| Formula | Symmetry | System | Theory | Remark | Formation enthalpy [eV per atom] |
|---|---|---|---|---|---|
| Sr2MnNbO6 | Fm-3m | relaxed from I4/mmm | LAK | doubtful: it includes the strain energy of another functional's geometry | -2.95 |
| Ba3Pd2Cd2 | Immm | - | LDA | doubtful: it includes the strain energy of another functional's geometry | -0.41 |